Calculated properties

trigonal CdHg₂S₃(112̄0) (space group P3m1, no. 156), 8.3 Å thick film; DFT-PBE; electron affinity: 4.62 eV